Simulation summary

tetragonal Cu2RhPt (I-4m2) by revPBE -> density of states N(E) averaged over approximately E_F ± 0.2 eV 1.208 states/eV per atom, average band velocity magnitude at E_F 2.010 10⁵ m/s, spin polarisation near the Fermi level -10.22 %, largest single-site spin moment (m_max) 0.320 Bohr magnetons
Li2RhAl (F-43m) by PBEsol -> density of states N(E) averaged over approximately E_F ± 0.2 eV 0.328 states/eV per atom, average band velocity magnitude at E_F 7.862 10⁵ m/s, polycrystalline shear modulus in the Voigt-Reuss-Hill approximation 40.27 GPa, polycrystalline Young's modulus (Hill) 104.9 GPa, stiffness matrix element C11 117.2 GPa, stiffness matrix element C12 73.83 GPa